DFT results

At the DFT-r2SCAN level, an O atom (bonded to 3 In and 1 Zn; 3.84 Å from the defect) at interstitial H (charge -1; as H on metal; nearest metals In at 1.8 Å, In at 2.9 Å, Zn at 3.3 Å, In at 3.4 Å and Zn at 3.5 Å) in InGaZnO4 (amorphous, low density, 5.24 g/cm³) (remark: such values missed their lab check; a learned potential made the glass; usually not the lowest form at this charge) shows a C_Q (e²qQ/h) of ¹⁷O of -2.76 MHz and an EFG asymmetry parameter η of 0.61.